Computed values

HSE06 gives V2CSb in P63/mmc (+4.5% biaxial strain in the (0001) plane) a mean density of states in a window of roughly ±0.2 eV centred on E_F of 0.508 states/eV per atom, an elastic strain energy of 52.17 meV per atom and a direction-averaged in-plane stress σ_ip (positive for tension) of 13.03 GPa.
PBEsol gives Ba3SSe2 in Immm (shear strain of +1.5% between the [001] and [100] directions) a calculated electronic band gap of 1.84 eV.
PET-MAD-S 1.6 (machine-learned potential) gives Ti3Nb2V2N7 in R3m (+1.5% equibiaxial strain in (0001)) an elastic strain energy of 4.458 meV per atom and a direction-averaged in-plane stress σ_ip (positive for tension) of 5.066 GPa.
HSE06 predicts that SrMgNiPdSi2 in P21/m has a calculated electronic band gap of 0.00 eV.
HSE12s gives Hf5As4 in I4/m a mean density of states in a window of roughly ±0.2 eV centred on E_F of 0.458 states/eV per atom.
AM05 predicts that Pt6AlIn in I4/mmm has a mean density of states in a window of roughly ±0.4 eV centred on E_F of 0.645 states/eV per atom.
r2SCAN predicts that Y4CoCuS2 in Amm2 (+3% equibiaxial strain in (001)) has a unit-cell edge length a of 4.073 angstrom, a unit-cell edge length b of 3.964 angstrom, a lattice parameter c of 21.66 angstrom, a density of 5.150 g/cm^3, an average nearest-neighbor distance ⟨d_NN⟩ of 2.678 angstrom and a min. Cu–1NN distance of 2.490 angstrom.
SG4 predicts that Hf3SnSe7Te in P3m1 (+1.6% equibiaxial strain in (0001)) has a calculated electronic band gap of 0.00 eV.